First-principles data

[DFT-r2SCAN] amorphous In-Zn mixed oxide with a molar In-to-Zn ratio of 2:1, O atom (bonded to 3 In and 1 Zn; 3.99 Å from the defect) at two interstitial H from a split H2 (charge 0; as one H on metal and a hydroxyl; the metals nearest to either H are Zn at 1.6 Å, Zn at 2.4 Å, In at 2.5 Å, Zn at 2.6 Å and In at 2.7 Å) (remark: such values missed their lab check; a learned potential made the glass): ¹⁷O C_Q = 1.92 MHz, electric-field-gradient (EFG) asymmetry η = 0.81